Calculated properties

HgMgSeTe in P3m1, trigonal was studied in SevenNet-0 (machine-learned potential), where its stiffness matrix element C44 equals 10.59 GPa, its Poisson's ratio (Voigt–Reuss–Hill average) equals 0.382, its aggregate compressional wave velocity V<sub>P</sub> equals 3.048 km/s, its polycrystalline transverse sound velocity equals 1.333 km/s and its elastic Debye temperature θ<sub>D</sub> equals 140.7 K.
TiMg<sub>2</sub>SiO<sub>6</sub> in R3, rhombohedral was studied in SevenNet-0 (machine-learned potential), where its stiffness matrix element C44 equals 70.99 GPa, its Poisson's ratio (Voigt–Reuss–Hill average) equals 0.287, its aggregate compressional wave velocity V<sub>P</sub> equals 8.635 km/s, its polycrystalline transverse sound velocity equals 4.718 km/s and its elastic Debye temperature θ<sub>D</sub> equals 732.5 K.